jervisite (NaScSi₂O₆), holes
functional: r2SCAN+SOC
highest power factor over relaxation time (300 K): 6.2 ×10¹⁰ W/(m K² s)
highest power factor over relaxation time (600 K): 15 ×10¹⁰ W/(m K² s)
highest power factor over relaxation time (900 K): 19 ×10¹⁰ W/(m K² s)

ordered CuIn₀.₅Al₀.₅Te₂ (space group I-42m, No. 121), holes
functional: HSE06+SOC
highest power factor over relaxation time (300 K): 5.3 ×10¹⁰ W/(m K² s)
highest power factor over relaxation time (600 K): 17 ×10¹⁰ W/(m K² s)
highest power factor over relaxation time (900 K): 35 ×10¹⁰ W/(m K² s)